Simulation summary

Q: What does ωB97M-V//ωB97X-D3(BJ) give for gaseous Fe(PF3) (name: (trifluorophosphine)iron) (remark: not checked against measurements; a ground state's spin is unsure)?
A: The vertical ionization energy is 6.41 eV, the adiabatic ionization energy is 6.29 eV, the vertical electron affinity is 0.93 eV and the adiabatic electron affinity is 1.08 eV.

Task: estimate the r²SCAN result for Pd hopping between interstitial positions in wurtzite gallium(III) nitride (path: the lowest for long-range travel within one plane, charge 0) (remark: not checked against measurements).
Answer: lowest principal value of the saddle's elastic dipole less the ground state's orientation average (positive if it expands the crystal) -4.7 eV, middle principal value of the saddle's elastic dipole less the ground state's orientation average (positive if it expands the crystal) -1.4 eV and highest principal value of the saddle's elastic dipole less the ground state's orientation average (positive if it expands the crystal) 5.2 eV

Q: What does r²SCAN give for slip by 1/3[1̄21̄0] on the (101̄0) plane in hexagonal indium(III) arsenide (space group P6₃mc) (glide plane in the 2.49 Å interlayer gap) (remark: not checked against measurements)?
A: The unstable stacking fault energy (also relaxed sideways) is 781 mJ/m² and the fraction of the slip at the energy's maximum (also relaxed sideways) is 0.5.

Task: estimate the PBE0-D3(BJ)/SMD//B3LYP-D4 with no outer waters result for the aqueous conversion of [In(NH3)5(H2O)]³⁺ (octahedral, singlet) to [In(NH3)5]³⁺ (trigonal bipyramidal, singlet) (balanced by liquid water) (remark: not checked against measurements).
Answer: standard Gibbs energy change at 25 °C 12.1 kJ/mol

Q: What does RPBE give for atomic F adsorbed on θ-TaN(0001), with a full layer of NH in the places of the next N (coverage of 1.12 × 10¹⁴ cm⁻²) (remark: not checked against measurements; an idealized termination; at best metastable, as a reacted form is lower in r2SCAN+rVV10; a bond of the surface opens)?
A: The adsorption energy (negative if bound) is -3.38 eV and the adsorption energy (against half a free F2 molecule) is -2.39 eV.

Q: What does rev-vdW-DF2//r2SCAN+rVV10 give for the reaction O-[C5H13O2Si]* + Hf(OtBu)4 → O-Hf(OtBu)3* + [C5H13O2Si]OtBu (Hf(OtBu)4 = tetrakis(tert-butoxo)hafnium) at a full inhibitor layer of trimethoxy(propyl)silane (bound by Si(nPr)(OMe)3 + H* → SiC5H13O2* + CH4O; 2.8 per nm²), less one molecule per cell, on a-SiO₂ with a surface OH coverage of 4.1 per nm² (1.45 nm² periodic slab model) (remark: not checked against measurements; one patch of a glass that a learned potential made; the slab has a lower form)?
A: The reaction energy (from the separated reactants to the adsorbed products) is 0.85 eV.

Q: What does PBEsol give for Ge (space group Fd-3m) (under a constant hydrostatic pressure of 8 GPa, in tension along [100], other stresses relaxed, stress and strain counted from the hydrostatic state) (remark: past the first instability in r2SCAN)?
A: The true tensile stress (at 22.5% tensile strain) is 18.2 GPa, the true tensile stress (at 23.8% tensile strain) is 17.7 GPa and the true tensile stress (at 25% tensile strain) is 16.9 GPa.

Q: What does harmonic transition-state theory on r2SCAN+rVV10//rev-vdW-DF2 give for scission of surface-bound CH₃C into surface-bound CH₃ and a carbon adatom on Ru(101̄5) (remark: the same calculation in rev-vdW-DF2 missed its lab check on barriers)?
A: The log10 of the forward rate constant in s⁻¹ (200 °C) is 1.3, the log10 of the forward rate constant in s⁻¹ (300 °C) is 3.3, the log10 of the forward rate constant in s⁻¹ (400 °C) is 4.7 and the log10 of the backward rate constant in s⁻¹ (300 °C, per site at unit coverages) is 1.1.

Task: estimate the r2SCAN+rVV10//rev-vdW-DF2 result for the reaction Al(C2H5)3Cl* + Ti(N(CH3)2)2Cl* → Ti(N(CH3)2)2(C2H5)Cl* + Al(C2H5)2Cl* on Al-terminated Al3Ti(110) (remark: this method puts whole depositions too far uphill).
Answer: reaction energy (each species adsorbed separately) -0.21 eV

Task: estimate the rev-vdW-DF2//r2SCAN+rVV10 result for the etch step *Hf + *OH + HF(g) + HF(g) → *Hf-F + HF(g) + H2O(g) (HF turning OH into H2O, with a second HF as the proton's relay) on hydroxylated monoclinic HfO₂(1̄11) with terminal OH, bridging OH and H₂O densities of 2.3, 2.3 and 2.3 nm⁻², respectively (in-plane supercell area: 1.31 nm2) (remark: not checked against measurements; the product is barely a minimum).
Answer: reaction energy (from the separated reactants to the adsorbed products, before desorption) -2.16 eV

Q: What does HSE06-D3(BJ)//r2SCAN+rVV10 give for the reaction O-H* + MoO2(acac)2 → O-MoO2(acac)* + Hacac (MoO2(acac)2 = bis(acetylacetonato)dioxomolybdenum) on amorphous MoO₃ with 4.1 × 10¹⁴ OH/cm² (model of Mo native oxide) (1.46 nm² periodic slab model) (remark: not checked against measurements; a structure isn't fully relaxed; one patch of a glass that a learned potential made)?
A: The reaction energy (from the separated reactants to the separated products) is -0.46 eV and the desorption energy of the gaseous product is 0.71 eV.

Q: What does r2SCAN+rVV10 give for the reaction O-H* + (O)2Ti(OiPr)2* → (O)3Ti(OiPr)* + iPrOH (later ligand exchange; following O-H* + Ti(OiPr)4 → O-Ti(OiPr)3* + iPrOH and then O-H* + O-Ti(OiPr)3* → (O)2Ti(OiPr)2* + iPrOH; the grafted Ti is bonded to two O of the surface) on hydroxylated anatase TiO₂(001) surface with a terminal OH density of 4.7 nm⁻² (1.28 nm² simulation cell) (remark: may be largely strain)?
A: The zero-point correction to the reaction energy (to the separated products) is 0.03 eV.

Task: estimate the harmonic transition-state theory on optB88-vdW//rev-vdW-DF2 result for Ni(CH₃CH(CH₃)NCHCHNC(CH₃)CH₃)* → Ni* + CH₃CH(CH₃)NCHCHNC(CH₃)CH₃* on NiAl(110) (mixed Al/Ni termination) (remark: the same calculation in rev-vdW-DF2 missed its lab check on barriers; an earlier saddle may be higher; the saddle is mainly another motion than the bond's breaking).
Answer: log10 of the forward rate constant in s⁻¹ (200 °C) 4.5, log10 of the forward rate constant in s⁻¹ (300 °C) 5.7, log10 of the forward rate constant in s⁻¹ (400 °C) 6.6 and log10 of the backward rate constant in s⁻¹ (300 °C, per site at unit coverages) 9.6

Task: estimate the HISS result for a Si dangling bond (backed by two Ge and one Si) with added O near the interface of HfO2/SiO2 on Si0.75Ge0.25(001) strained to Si (0.6 Å into Si₀.₇₅Ge₀.₂₅ from interface 4, the lower-side (001) Si₀.₇₅Ge₀.₂₅–SiO₂ interface) (remark: one site in one model; the site was built around H, so may be tight; a lower structure may be missing; the passivant also bonds to other atoms; not checked against measurements).
Answer: binding energy (positive if bound) relative to a free O atom (charge -1 before and after) 7.80 eV, binding energy (positive if bound) relative to a free O atom (Fermi level at the VBM of Si0.75Ge0.25) 6.99 eV, binding energy (positive if bound) relative to a free O atom (Fermi level at mid-gap of Si0.75Ge0.25) 7.58 eV and binding energy (positive if bound) relative to a free O atom (Fermi level at the CBM of Si0.75Ge0.25) 7.80 eV

Q: What does CCSD(T)//ωB97X-D3(BJ) give for the gas-phase dissociative electron attachment e⁻ + InMe(OiPr) → In(OiPr)⁻ + CH3 (remark: not checked against measurements)?
A: The thermochemical threshold energy at 0 K is 0.39 eV.

Q: What does LAK + defect scattering theory give for the Cᵢ defect in tetragonal pentatungsten trisilicide (space group I4/mcm) (remark: not checked against measurements; spin-orbit coupling would change it)?
A: The residual resistivity in the dilute limit (averaged over directions) is 34.2 μΩ cm per at.%.

Q: What does B3LYP-D4/C-PCM give for Si–Br bond cleavage in SiH₃-Br by HF₂⁻ in aqueous solution (associative attack at 1 molar etchant, with 3 more water molecules included explicitly) (remark: this method missed its lab check; rough, as its top isn't a saddle)?
A: The Gibbs energy rise at 25 °C (between the two points that set ωB97M-V's barrier) is 33.0 kJ/mol.

Task: estimate the scalar-relativistic CCSD(T) result for a single gas-phase pair of neutral C and Cu atoms (lowest-energy state found, classical scattering from the repulsive branch, as a function of c.m. collision energy) (remark: not checked against measurements).
Answer: momentum-transfer cross section (at 100 eV) 1.87 Å², momentum-transfer cross section (at 300 eV) 1.08 Å², momentum-transfer cross section (at 1000 eV) 0.519 Å² and momentum-transfer cross section (at 3000 eV) 0.214 Å²

Q: What does r2SCAN+rVV10 give for w-ZnO with 25% Mg on the cation sublattice, ordered as complete columns parallel to c (no external stress, supercell composition Zn₃₆Mg₁₂O₄₈, one polar domain) (remark: this method missed its lab check)?
A: The piezoelectric constant d33 is 14.0 pm/V, the piezoelectric constant d31 is -6.6 pm/V, the piezoelectric constant d15 is -12.3 pm/V and the piezoelectric constant d33,f of a clamped film (along c) is 6.79 pm/V.

Task: estimate the r2SCAN-D4//ωB97X-D3(BJ) result for the gas-phase dissociative electron attachment e⁻ + HfF2(NMe2) → HfF2 + NMe2⁻ (remark: not checked against measurements; the spin-orbit correction may lower a closed shell slightly too much).
Answer: thermochemical threshold energy at 0 K 3.64 eV

Task: estimate the optB88-vdW//rev-vdW-DF2 result for the reaction OC(O)CFO* → OC(O)CO* + F* on Cu(111) (remark: the same calculation in rev-vdW-DF2 missed its lab check).
Answer: activation barrier from the adsorbed reactant 1.03 eV

Q: What does ωB97M-V/SMD//B3LYP-D4 with 12 explicit outer waters give for the reaction of [Pd(H₂O)₄]²⁺ with C₃H₂O₄²⁻ in water to give [Pd(C₃H₂O₄)(H₂O)₂] and 2 H₂O (ligand, in any protonation state: malonate) (remark: this method missed its lab check; the method's mean absolute error on like measurements is 1.8 log units; a structure keeps a stray imaginary mode)?
A: The log10 of the binding constant at 25 °C is 9.6 and the standard Gibbs energy of reaction at 25 °C is -54.8 kJ/mol.

Task: estimate the LAK on r2SCAN geometries result for an O atom (bonded to 1 In and 3 Zn; to 2 In and 2 Zn without the defect; 3.14 Å from the defect) at an O vacancy holding one H (charge -1; as H on metal; the missing O was bonded to 2 In and 2 Zn; nearest metals In at 1.6 Å, In at 1.9 Å, In at 2.5 Å, Zn at 2.5 Å and Zn at 2.8 Å) in amorphous In-Ga-Zn oxide (In:Ga:Zn = 5:1:6) (remark: such values missed their lab check; a learned potential made the glass; it may ionize in a larger cell; metals trap two of the electrons, and in HSE06 such forms are almost never as stable as charge +1; includes a lasting rearrangement of the glass).
Answer: quadrupole coupling C_Q of ¹⁷O -1.59 MHz

Task: estimate the ωB97M-V//ωB97X-D3(BJ) result for gaseous NbBr2 (name: niobium dibromide) (remark: the doublet is spin-contaminated, so the true gap may differ much).
Answer: electronic energy of the doublet relative to the quartet 0.51 eV

Task: estimate the rev-vdW-DF2 result for substitutional Re on the Zr site in freestanding 1T-ZrSe₂ monolayer (remark: a lower bound, as the guest's own compounds aren't counted; not checked against measurements).
Answer: formation energy when neutral (Zr-rich, with Re from hcp Re) 4.62 eV and formation energy when neutral (Se-rich, with Re from hcp Re) 0.72 eV

Task: estimate the transition-state theory on ωB97M(2)//PBE0-D3(BJ) result for the gas-phase reaction Cu(NEt2) → CuH + EtN=CHMe (remark: not checked against measurements).
Answer: log10 of the high-pressure rate constant in s⁻¹ (200 °C) -2.0, log10 of the high-pressure rate constant in s⁻¹ (300 °C) 0.7 and log10 of the high-pressure rate constant in s⁻¹ (400 °C) 2.6

Task: estimate the r2SCAN with semicore states result for an O atom (bonded to 1 Ga and 3 Zn at 1.92 to 2.28 Å) in amorphous phase of In-Ga-Zn-O with 1:3:6 cation stoichiometry (quenched, defect-free, sample ID 2) (remark: such values missed their lab check; a learned potential made the glass; the sign means little, as η is near 1).
Answer: quadrupole coupling C_Q of ¹⁷O 3.61 MHz

Q: What does ωB97X-D3(BJ) give for gaseous HCS (name: thioformyl radical)?
A: The C-S distance is 1.549 Å, the C-H distance is 1.090 Å and the H-C-S angle is 133 degrees.

Task: estimate the rev-vdW-DF2//r2SCAN+rVV10 result for Mo(CO)6 adsorbed on a full inhibitor layer of butylphosphonic acid (bound by BuPO3H2 → PC4H10O3* + ½ H2; 5.4 per nm²), less one molecule per cell, on W(110) (clean surface) (1.48 nm² periodic slab model) (remark: not checked against measurements; the reference layer relaxed to a lower form).
Answer: molecular adsorption energy (negative if bound) -0.44 eV

Task: estimate the r2SCAN+rVV10 result for the etch step SF4(g) → F (on 1 Mg) + SF3 (on 2 Mg and 1 O) (SF4 breaking its S-F bond) on bare MgO(100) (1.41 nm² cell) (remark: the saddle covers only a later part of the step; charges from the smooth valence density).
Answer: total Bader charge of the atoms that came from the gas (at the transition state) -0.46 e

Task: estimate the PBEsol on rescaled r2SCAN geometries result for an added chlorine atom in amorphous WN (in one cell, at the highest saddle of the easiest endless path, with nearby atoms W 2.18, N 2.28, W 2.41, W 2.68 Å away, without zero-point energy) (remark: not checked against measurements; for H in metallic glasses such barriers are mostly above the measured ones; a learned potential made the glass).
Answer: activation energy of permeation (per atom, from Cl2 gas) 4.76 eV

Q: What does r2SCAN + T-matrix and Boltzmann transport give for the Pt_In defect in rhombohedral indium gallium zinc oxide (space group R3m) (ordered host, defect charge +1, carrier scattering of phonons omitted, direction-averaged) (remark: this method missed its lab check on dopants that give free carriers; the defect's scattering is probably a little low; the real, disordered material conducts heat much less well)?
A: The lattice thermal conductivity at 300 K (1e17 defects/cm³) is 24.8 W/(m K), the lattice thermal conductivity at 300 K (1e18 defects/cm³) is 24.7 W/(m K), the lattice thermal conductivity at 300 K (1e19 defects/cm³) is 24.5 W/(m K), the lattice thermal conductivity at 300 K (1e20 defects/cm³) is 22.6 W/(m K) and the lattice thermal conductivity at 300 K (1e21 defects/cm³) is 15.6 W/(m K).